r2SCAN+U predicts that AgNiF3 in Cmcm has an EFG V_zz (Ag) of 3.58 ×10²¹ V/m², an asymmetry parameter η of the Ag EFG tensor of 0.18, an EFG V_zz (Ni) of -2.02 ×10²¹ V/m², an asymmetry parameter η of the Ni EFG tensor of 0.20, an abs(C_Q) for Ni of 7.91 MHz and a highest zero-field quadrupole resonance frequency of the Ni nuclei of 3.98 MHz. r2SCAN+rVV10 gives BiZnCl5 in C2/c an EFG V_zz (Bi) of -6.19 ×10²¹ V/m², an asymmetry parameter η of the Bi EFG tensor of 0.59, an abs(C_Q) for Bi of 63.2 MHz, a highest zero-field quadrupole resonance frequency of the Bi nuclei of 10.2 MHz, an EFG V_zz (Zn) of -2.09 ×10²¹ V/m² and an asymmetry parameter η of the Zn EFG tensor of 0.36. r2SCAN+rVV10 gives orthorhombic BaSr2SnS4 in Imma, #74 an EFG V_zz (Ba) of 1.65 ×10²¹ V/m², an asymmetry parameter η of the Ba EFG tensor of 0.91, an abs(C_Q) for Ba of 9.44 MHz, a highest zero-field quadrupole resonance frequency of the Ba nuclei of 5.33 MHz, an EFG V_zz (Sn) of -0.70 ×10²¹ V/m² and an asymmetry parameter η of the Sn EFG tensor of 0.09. r2SCAN+rVV10 gives orthorhombic Rb2NiMnSe4 in Fddd, #70 an EFG V_zz (Rb) of 2.25 ×10²¹ V/m², an asymmetry parameter η of the Rb EFG tensor of 0.12, an abs(C_Q) for Rb of 7.27 MHz, a highest zero-field quadrupole resonance frequency of the Rb nuclei of 3.64 MHz, an EFG V_zz (Ni) of 1.81 ×10²¹ V/m² and an asymmetry parameter η of the Ni EFG tensor of 0.31. r2SCAN meta-GGA gives Rh2AgZn9 in P4/mmm an EFG V_zz (Ag) of 1.85 ×10²¹ V/m² and an asymmetry parameter η of the Ag EFG tensor of 0.00. r2SCAN+rVV10 gives monoclinic NaZnSbSe3 in P21/m, #11 an EFG V_zz (Na) of 0.22 ×10²¹ V/m², an asymmetry parameter η of the Na EFG tensor of 0.73, an abs(C_Q) for Na of 0.563 MHz, a highest zero-field quadrupole resonance frequency of the Na nuclei of 0.306 MHz, an EFG V_zz (Zn) of 0.95 ×10²¹ V/m² and an asymmetry parameter η of the Zn EFG tensor of 0.36. r2SCAN meta-GGA predicts that monoclinic HfZr2Co2Pd2As4 in Pm, #6 has an EFG V_zz (Hf) of 15.1 ×10²¹ V/m², an asymmetry parameter η of the Hf EFG tensor of 0.78, an abs(C_Q) for Hf of 1230 MHz and a highest zero-field quadrupole resonance frequency of the Hf nuclei of 246 MHz. r2SCAN meta-GGA predicts that monoclinic LaYCo2Ge2C in Cm, #8 has an EFG V_zz (C) of -2.82 ×10²¹ V/m² and an asymmetry parameter η of the C EFG tensor of 0.29. r2SCAN+U gives triclinic Cu2FeSbO6 in P1, #1 an EFG V_zz (Fe) of -2.48 ×10²¹ V/m², an asymmetry parameter η of the Fe EFG tensor of 0.67, an EFG V_zz (Sb) of -2.97 ×10²¹ V/m², an asymmetry parameter η of the Sb EFG tensor of 0.52, an abs(C_Q) for Sb of 39.0 MHz and a highest zero-field quadrupole resonance frequency of the Sb nuclei of 11.2 MHz. r2SCAN meta-GGA predicts that orthorhombic Sc2Co2Ge in Immm, #71 has an EFG V_zz (Sc) of -2.46 ×10²¹ V/m², an asymmetry parameter η of the Sc EFG tensor of 0.89, an abs(C_Q) for Sc of 13.1 MHz, a highest zero-field quadrupole resonance frequency of the Sc nuclei of 2.56 MHz, an EFG V_zz (Co) of -1.52 ×10²¹ V/m² and an asymmetry parameter η of the Co EFG tensor of 0.37. r2SCAN meta-GGA gives monoclinic AgGa4Bi in C2/m, #12 an EFG V_zz (Ag) of -3.86 ×10²¹ V/m², an asymmetry parameter η of the Ag EFG tensor of 0.18, an EFG V_zz (Bi) of -21.3 ×10²¹ V/m², an asymmetry parameter η of the Bi EFG tensor of 0.48, an abs(C_Q) for Bi of 218 MHz and a highest zero-field quadrupole resonance frequency of the Bi nuclei of 35.6 MHz. r2SCAN meta-GGA predicts that monoclinic Li3CuP3 in C2/m, #12 has an EFG V_zz (Cu) of -1.67 ×10²¹ V/m², an asymmetry parameter η of the Cu EFG tensor of 0.72, an abs(C_Q) for Cu of 8.88 MHz and a highest zero-field quadrupole resonance frequency of the Cu nuclei of 4.81 MHz. r2SCAN meta-GGA gives Y3RhIr2Sn3 in P-62m an EFG V_zz (Y) of 4.20 ×10²¹ V/m², an asymmetry parameter η of the Y EFG tensor of 0.71, an EFG V_zz (Rh) of 8.08 ×10²¹ V/m², an asymmetry parameter η of the Rh EFG tensor of 0.00, an EFG V_zz (Sn) of -5.92 ×10²¹ V/m² and an asymmetry parameter η of the Sn EFG tensor of 0.54. r2SCAN meta-GGA gives Tl3O4 in Fd-3m an EFG V_zz (O) of 4.17 ×10²¹ V/m², an asymmetry parameter η of the O EFG tensor of 0.00, an abs(C_Q) for O of 2.58 MHz and a highest zero-field quadrupole resonance frequency of the O nuclei of 0.775 MHz. r2SCAN+rVV10 predicts that orthorhombic RbI2Br4 in Fddd, #70 has an EFG V_zz (Rb) of -2.99 ×10²¹ V/m², an asymmetry parameter η of the Rb EFG tensor of 0.10, an abs(C_Q) for Rb of 9.64 MHz, a highest zero-field quadrupole resonance frequency of the Rb nuclei of 4.83 MHz, an EFG V_zz (I) of 146 ×10²¹ V/m² and an asymmetry parameter η of the I EFG tensor of 0.44. r2SCAN meta-GGA gives tetragonal ScMgCo4B4 in P4/mmm, #123 an EFG V_zz (Sc) of -4.45 ×10²¹ V/m², an asymmetry parameter η of the Sc EFG tensor of 0.00, an abs(C_Q) for Sc of 23.7 MHz, a highest zero-field quadrupole resonance frequency of the Sc nuclei of 5.07 MHz, an EFG V_zz (Mg) of -1.92 ×10²¹ V/m² and an asymmetry parameter η of the Mg EFG tensor of 0.00. r2SCAN meta-GGA gives PrBi2O4Cl in P4/mmm an EFG V_zz (Bi) of -21.3 ×10²¹ V/m², an asymmetry parameter η of the Bi EFG tensor of 0.00, an abs(C_Q) for Bi of 218 MHz, a highest zero-field quadrupole resonance frequency of the Bi nuclei of 36.3 MHz, an EFG V_zz (O) of 7.65 ×10²¹ V/m² and an asymmetry parameter η of the O EFG tensor of 0.91. r2SCAN meta-GGA gives monoclinic Ag2Cr2O7 in C2/m, #12 an EFG V_zz (Ag) of 3.91 ×10²¹ V/m², an asymmetry parameter η of the Ag EFG tensor of 0.40, an EFG V_zz (Cr) of 3.60 ×10²¹ V/m², an asymmetry parameter η of the Cr EFG tensor of 0.02, an abs(C_Q) for Cr of 13.0 MHz and a highest zero-field quadrupole resonance frequency of the Cr nuclei of 6.52 MHz. r2SCAN+U gives cubic Ba2CoTeO6 in Fm-3m, #225 an EFG V_zz (Ba) of 0.34 ×10²¹ V/m², an asymmetry parameter η of the Ba EFG tensor of 0.06, an abs(C_Q) for Ba of 1.96 MHz, a highest zero-field quadrupole resonance frequency of the Ba nuclei of 0.979 MHz, an EFG V_zz (Co) of 7.92 ×10²¹ V/m² and an asymmetry parameter η of the Co EFG tensor of 0.01. r2SCAN meta-GGA gives rhombohedral Hf2MoCr3 in R-3m, #166 an EFG V_zz (Hf) of 3.01 ×10²¹ V/m², an asymmetry parameter η of the Hf EFG tensor of 0.34, an abs(C_Q) for Hf of 245 MHz, a highest zero-field quadrupole resonance frequency of the Hf nuclei of 52.0 MHz, an EFG V_zz (Mo) of 4.34 ×10²¹ V/m² and an asymmetry parameter η of the Mo EFG tensor of 0.48. r2SCAN meta-GGA predicts that In3Sn in Immm has an EFG V_zz (Sn) of -3.38 ×10²¹ V/m² and an asymmetry parameter η of the Sn EFG tensor of 0.34. r2SCAN meta-GGA predicts that tetragonal MoCoZn2 in P4mm, #99 has an EFG V_zz (Mo) of 5.08 ×10²¹ V/m², an asymmetry parameter η of the Mo EFG tensor of 0.00, an abs(C_Q) for Mo of 2.70 MHz, a highest zero-field quadrupole resonance frequency of the Mo nuclei of 0.811 MHz, an EFG V_zz (Co) of 2.02 ×10²¹ V/m² and an asymmetry parameter η of the Co EFG tensor of 0.00. r2SCAN meta-GGA predicts that Bi2ZnF11 in Ibam has an EFG V_zz (Bi) of 22.7 ×10²¹ V/m², an asymmetry parameter η of the Bi EFG tensor of 0.29, an abs(C_Q) for Bi of 231 MHz, a highest zero-field quadrupole resonance frequency of the Bi nuclei of 38.3 MHz, an EFG V_zz (Zn) of 7.21 ×10²¹ V/m² and an asymmetry parameter η of the Zn EFG tensor of 0.38. r2SCAN meta-GGA predicts that hexagonal La3Mg3PdAu2 in P-62m, #189 has an EFG V_zz (La) of -1.71 ×10²¹ V/m², an asymmetry parameter η of the La EFG tensor of 0.67, an abs(C_Q) for La of 8.52 MHz, a highest zero-field quadrupole resonance frequency of the La nuclei of 1.74 MHz, an EFG V_zz (Mg) of 0.50 ×10²¹ V/m² and an asymmetry parameter η of the Mg EFG tensor of 0.62.